When Cr2N (P-31m) is measured, the formation enthalpy is -125.5 kJ/mol (hexagonal, 298 K). When beta-Cr2N (space group P-31m, No. 162) is calculated with DFT-LDA (remark: doubtful: it includes the strain energy of another functional's geometry), the heat of formation is -0.70 eV atom⁻¹. When AuAsO4 (space group C2/c) is calculated with HSE (remark: doubtful: two programs disagree under PBEsol), the heat of formation is -0.74 eV atom⁻¹. We ran GGA-PBEsol on the Co-Rh-Al compound Co2Rh3Al3 (space group P4/mmm, No. 123) and found that its heat of formation is -0.59 eV atom⁻¹. When the Sr-Pd-Ga-Sn compound Sr3Pd3Ga2Sn (space group Ima2, No. 46) is calculated with optB88-vdW (remark: doubtful: it includes the strain energy of another functional's geometry), the heat of formation is -0.63 eV atom⁻¹. We ran HSE on Fe2Co3Pt2Ni (space group I-4m2) (remark: doubtful: it includes the strain energy of another functional's geometry) and found that its heat of formation is -0.30 eV atom⁻¹. When LaHfPO6 (space group P312) is calculated with r²SCAN, the heat of formation is -3.18 eV atom⁻¹. When Cd3Ge5Se2Te6 (space group Cm, No. 8) is calculated with GGA-PBEsol, the heat of formation is -0.19 eV atom⁻¹. We ran DFT-LDA on Rh4BiP3S4 (space group P1, No. 1) (P1-type order, 42% pairs of dissimilar atoms) (remark: doubtful: it includes the strain energy of another functional's geometry) and found that its heat of formation is -0.73 eV atom⁻¹.